{"formula": "uncovered (110) face of copper", "case": "Cl atom (bonded to 2 Cu of the surface) of the adsorbed product of the step MoCl5 → MoCl4* + Cl*, coverage = 0.93/nm2", "xc": "r2SCAN+rVV10", "remark": "the product may have lower forms", "Cl–Cu bond length to the surface [angstrom]": 2.23, "height along the surface normal, measured from the adsorbate-free slab's topmost heavy atom [angstrom]": 1.9}